DFT results

* cubic dizirconium carbide (space group #227): DFT (PBEsol) resistivity at 300 K of a square wire 8 nm wide 32.0 μΩ cm
* MgTiB4 (space group #191): DFT (PBEsol) resistivity at 300 K of a square wire 8 nm wide 17.7 μΩ cm
* Pd2AuCd (space group P4/mmm): DFT (PBEsol) resistivity at 300 K of a square wire 8 nm wide 16.8 μΩ cm
* LiCo3Ni4Si14 (space group #146): DFT (PBEsol) resistivity at 300 K of a square wire 8 nm wide 34.1 μΩ cm